Within PBEsol, a single Pb adatom on Rh(111) (remark: the same calculation in r2SCAN+rVV10 missed its lab check on metal adatoms) is found to have an adsorption energy relative to the free atom (negative = bound) of -4.669 eV. Within HSE06 on r2SCAN geometries, a Ga atom (bonded to 5 O; 2.65 Å from the defect) at interstitial H (charge +1; as a hydroxyl; nearest metals Ga at 2.4 Å, Ga at 2.7 Å, Ga at 3.1 Å, Ga at 3.3 Å and Ga at 3.3 Å) in amorphous-phase Ga2O3 (remark: such values missed their lab check; a learned potential made the glass) is found to have a ⁷¹Ga quadrupolar coupling constant C_Q of -21.0 MHz. Within r2SCAN-D4//ωB97X-D3(BJ), the gas-phase ligand exchange Ru(EtCp)(dmpd) + AlCl3 → Ru(dmpd)Cl + Al(EtCp)Cl2 (dmpd: 2,4-dimethylpentadienyl) (remark: not checked against measurements; a lower saddle may exist) is found to have a singlet TS enthalpy at 298 K with respect to the isolated reactants (step 1 of 2) of 15.0 kJ/mol. Within PBEsol, the band of the Mo-N stretch of N bonded to Mo and three Ti (mixed with the symmetric Ti-N stretch of N bonded to Mo and three Ti; one mode per cell) at the reacting site after the step N-H* + MoO2Cl2 → N-MoO2Cl* + HCl on TiN(111) with a full layer of NH in place of the next N layer (lateral cell size 0.9 nm²) (remark: not checked against measurements; an idealized termination; the product may have lower forms) is found to have an IR intensity per cell with the field normal to the surface of 78 km/mol.